We ran rev-vdW-DF2//r2SCAN+rVV10 on the reaction O-H* + ReF6 → O-ReF5* + HF (first ligand exchange) on α-cristobalite SiO2(101) with 4.9 single Si-OH groups per nm² (1.63 nm² simulation cell) (remark: not checked against measurements) and found that its ΔE_ads before reaction (negative if bound) is -0.27 eV, its reaction energy after desorption of the gaseous product, relative to the separated reactants is -0.28 eV, its energy of reaction from isolated reactants to isolated products, at the best site identified is -0.35 eV, its product-complex energy relative to the separated reactants (products adsorbed, not yet desorbed) is -0.09 eV and its ΔE_des of the gaseous product is -0.19 eV.